| formula | space group | case | method | remark | phononic thermal conductivity at 300 K with 1 × 10²¹ defects per cubic centimetre [W/(m K)] |
|---|---|---|---|---|---|
| 4H-SiC | P63mc | Hf on Si's site, 4H polytype, quasi-cubic (k) Si site, neutral, averaged over directions | PBEsol (partly with r²SCAN force constants) + T-matrix and Boltzmann transport | the same calculation in r2SCAN missed its lab check; rough, as it's largely extrapolated to long waves; from a small supercell, whose images affect the defect strongly | 36.6 |